First-principles data

Crystal	Symmetry	System	Functional	Remark	Result
Ti6Ni7	R-3m	(10-11) surface, 12.1 Å film	HSE06	-	work function 3.91 eV
NiSn<sub>2</sub>	No. 225	neutral tin vacancy (V<sub>Sn</sub>), 24-atom simulation cell	r²SCAN	-	mean outward shift of the defect site's first shell of neighbours 0.093 Å; largest shift of a host atom 0.158 Å
IrNi<sub>5</sub>	No. 189	-	PBEsol	without LO-TO splitting	highest zone-center phonon frequency 285 cm⁻¹
Cl<sub>6</sub>MnRb<sub>2</sub>	No. 225	-	vdW-DF-cx	-	computed widest gap near the Fermi level 1.197 eV; computed gap between filled and empty levels 1.197 eV
Be3HgMgZnTe6	Cm	-	HSE06	-	computed band gap 1.63 eV
SrNi4In2	I4/mcm	(101) surface, 8.3 Å film	PBEsol	-	surface energy 1.25 J/m²
As<sub>3</sub>BGaIn	No. 44	-	r²SCAN	-	lattice constant a 3.847 Å; lattice constant b 3.847 Å; lattice constant c 17.19 Å
Ge<sub>2</sub>NiPd<sub>2</sub>Ru	No. 137	(100) surface plane, 7.3 Å thick layer	r²SCAN	-	mean distance to the nearest neighbour 2.424 Å; distance between the film's outermost nuclei 5.623 Å; shortest distance between two atoms 2.387 Å